We ran PBEsol on HSE06 geometries on the W_i defect in cubic GaAs (charge +1, spin 1/2, about C3v symmetry, nucleus: As with 4 Ga at 2.37 to 2.46 Å, 5.11 Å from the atom with the most spin) (remark: the isotropic part lacks core polarization; in a test radical the isotropic part was over 25% off the all-electron value) and found that its isotropic ⁷⁵As hyperfine coupling a is 67.2 MHz and its axial ⁷⁵As hyperfine coupling b (A∥ = a + 2b) is 15.6 MHz.
When As on N's site next to Ca on Ga's site in wurtzite GaN (P63mc) (charge +2, spin 1/2, about C1 symmetry, nucleus: As with 1 N at 1.88 Å and 2 Ga at 2.36 to 2.38 Å, part of the defect and with the most spin) is calculated with PBEsol on HSE06 geometries (remark: the isotropic part lacks core polarization; in a test radical the isotropic part was over 25% off the all-electron value), the isotropic ⁷⁵As hyperfine coupling a is 66.4 MHz and the axial ⁷⁵As hyperfine coupling b (A∥ = a + 2b) is 144 MHz.
When the As_Si–Zr_Si center in alpha-quartz SiO2 (P3221) (charge 0, spin 1/2, about C1 symmetry, nucleus: As with 4 O at 1.72 to 1.86 Å, part of the defect and with the most spin) is calculated with r2SCAN on HSE06 geometries (remark: this charge is never the stable one; the isotropic part lacks core polarization; in a test radical the isotropic part was over 25% off the all-electron value), the isotropic ⁷⁵As hyperfine coupling a is 3881 MHz and the axial ⁷⁵As hyperfine coupling b (A∥ = a + 2b) is 101 MHz.
We ran PBEsol on HSE06 geometries on the As_C–N_C center in cubic diamond (C) (charge +1, spin 1/2, about Cs symmetry, nucleus: As with 1 N at 1.71 Å and 3 C at 1.77 to 1.78 Å, part of the defect, 2.71 Å from the atom with the most spin) (remark: the isotropic part lacks core polarization; in a test radical the isotropic part was over 25% off the all-electron value) and found that its isotropic ⁷⁵As hyperfine coupling a is -4.35 MHz and its axial ⁷⁵As hyperfine coupling b (A∥ = a + 2b) is -0.56 MHz.